First-principles data

In2PSb (space group R3m) by DFT (PBEsol) → volume per atom 29.9 A^3/atom